IrNiRhW [I-4m2] | DFT-r2SCAN | electronic DOS at the Fermi energy: 0.83 per eV per atom
BLaRh₃Si [Cmcm] | DFT-r2SCAN | electronic DOS at the Fermi energy: 0.24 per eV per atom
CrHfSe₄ [P2/m] | r2SCAN+rVV10 | electronic DOS at the Fermi energy: 0.42 per eV per atom
CaHfRh [P4/nmm] | DFT-r2SCAN | electronic DOS at the Fermi energy: 0.98 per eV per atom
TiFeGe [Pnma] | DFT-r2SCAN | electronic DOS at the Fermi energy: 0.25 per eV per atom
Mn2Pt9Sn [P4/mmm] | DFT-r2SCAN | electronic DOS at the Fermi energy: 0.70 per eV per atom
Al₂La₃Sr [Pmc2₁] | DFT-r2SCAN | electronic DOS at the Fermi energy: 0.90 per eV per atom
Gd₅P₁₂Ru₁₉ [P-62m] | DFT-r2SCAN | electronic DOS at the Fermi energy: 0.43 per eV per atom
ordered Y₃Mg₁.₅Zn₀.₅ [P2₁/m] | DFT-r2SCAN | electronic DOS at the Fermi energy: 0.94 per eV per atom
BCu₂Mg₂Pt₄ [I4/mmm] | DFT-r2SCAN | electronic DOS at the Fermi energy: 0.22 per eV per atom
VPt9Al2 [P4/mmm] | DFT-r2SCAN | electronic DOS at the Fermi energy: 0.62 per eV per atom
Ba₈Sb₅Te [I-4] | r2SCAN+rVV10 | electronic DOS at the Fermi energy: 0.71 per eV per atom
S₃Se₂Y₆ [R-3m] | DFT-r2SCAN | electronic DOS at the Fermi energy: 0.51 per eV per atom
Al₂CaCu₃ [Cmcm] | DFT-r2SCAN | electronic DOS at the Fermi energy: 0.36 per eV per atom
Co₃Cu₂Ga₈ [Cmmm] | DFT-r2SCAN | electronic DOS at the Fermi energy: 0.35 per eV per atom
Au₂BaSr₂ [P4/mbm] | DFT-r2SCAN | electronic DOS at the Fermi energy: 0.61 per eV per atom
Co₃Ga₃V₂ [Immm] | DFT-r2SCAN | electronic DOS at the Fermi energy: 0.39 per eV per atom
PdRbSe [C2/m] | r2SCAN+rVV10 | electronic DOS at the Fermi energy: 0.25 per eV per atom
Ag₃AlPd₄ [I4/mmm] | DFT-r2SCAN | electronic DOS at the Fermi energy: 0.25 per eV per atom
BiCu₂Pd₈ [C2/m] | DFT-r2SCAN | electronic DOS at the Fermi energy: 0.57 per eV per atom
ordered PdIn₀.₅Ga₀.₅ [P4/mmm] | DFT-r2SCAN | electronic DOS at the Fermi energy: 0.36 per eV per atom
B₄Rh₄Sr [P4₂/n] | DFT-r2SCAN | electronic DOS at the Fermi energy: 0.45 per eV per atom
Se₄Sn₂Sr [Cmcm] | r2SCAN+rVV10 | electronic DOS at the Fermi energy: 0.24 per eV per atom
Os₃U [Pm-3m] | DFT-r2SCAN | electronic DOS at the Fermi energy: 0.68 per eV per atom
Ga₁₁Mg₁₇Pd [Cm] | DFT-r2SCAN | electronic DOS at the Fermi energy: 0.35 per eV per atom
BaHfBi2 [R-3m] | r2SCAN+rVV10 | electronic DOS at the Fermi energy: 0.18 per eV per atom
BaGaSi [P6₃/mmc] | DFT-r2SCAN | electronic DOS at the Fermi energy: 0.40 per eV per atom
CrCuMg₁₄ [P-6m2] | DFT-r2SCAN | electronic DOS at the Fermi energy: 0.33 per eV per atom
Sc2InP [R-3m] | DFT-r2SCAN | electronic DOS at the Fermi energy: 0.49 per eV per atom
Fe₈HfY₃ [R3m] | DFT-r2SCAN | electronic DOS at the Fermi energy: 0.62 per eV per atom
ErIrSi [Pnma] | DFT-r2SCAN | electronic DOS at the Fermi energy: 0.31 per eV per atom
As₃CaRh₄Sr₂ [P-4m2] | DFT-r2SCAN | electronic DOS at the Fermi energy: 0.40 per eV per atom